We ran GGA-PBEsol on a neutral manganese vacancy in Cr1 Ga1 Mn2 (#225) (32-atom supercell) (remark: doubtful) and found that its mean outward shift of the defect site's first shell of neighbours is -0.102 Å and its largest shift of a host atom is 0.233 Å.
When a neutral tellurium vacancy (site 2 of 7) in ordered Hf0.25Zr0.75Se0.25Te1.75 (#6) (24-atom supercell) is calculated with r2SCAN+D3(BJ), the mean outward shift of the defect site's first shell of neighbours is 0.344 Å and the largest shift of a host atom is 0.479 Å.
When a neutral Zr-on-Cu antisite in MgZr4Cu (P4/mmm) (24-atom cell) is calculated with r²SCAN, the mean outward shift of the defect site's first shell of neighbours is 0.067 Å and the largest shift of a host atom is 0.141 Å.
When a neutral titanium vacancy in calcium titanate (#74) (40-atom supercell) is calculated with r²SCAN, the mean outward shift of the defect site's first shell of neighbours is 0.080 Å and the largest shift of a host atom is 0.256 Å.
We ran r²SCAN on a neutral copper vacancy in Cu1 Mg1 O2 (#67) (32-atom supercell) and found that its mean outward shift of the defect site's first shell of neighbours is 0.234 Å and its largest shift of a host atom is 0.342 Å.
We ran r²SCAN on neutral platinum on the nickel site in Co1 Ni1 Pt2 (#25) (32-atom supercell) and found that its mean outward shift of the defect site's first shell of neighbours is 0.039 Å and its largest shift of a host atom is 0.115 Å.
When a neutral Ta-on-Cu antisite in TiTaCu2Ge4 (P4mm) (32-atom cell) is calculated with r²SCAN, the mean outward shift of the defect site's first shell of neighbours is 0.079 Å and the largest shift of a host atom is 0.095 Å.
We ran r²SCAN on neutral copper on the phosphorus site (4-fold site) in Cu4 La3 O2 P4 (#139) (26-atom supercell) and found that its mean outward shift of the defect site's first shell of neighbours is 0.181 Å and its largest shift of a host atom is 0.183 Å.